Calculated properties

At the GGA-PBE level, Pb4S2SeTe (space group P2/m, No. 10) (biaxially strained by -1.5% in the (001) plane) shows an energy relative to the unstrained cell of 3.145 meV/atom and a mean in-plane stress, positive in tension of -1.106 GPa.

According to PET-OMAD-S+D3(BJ) (machine-learned potential), ZrSiC2 (space group R3m) has a bulk modulus of 167 GPa.